Calculated properties

Crystal; Space group; System; Method; Calculated electronic band gap [eV]
AuAlCl4; C2/m, no. 12; at 1 GPa; HSE06@PBE; 2.74
AlBAs2; -; sheet; PBE; 1.45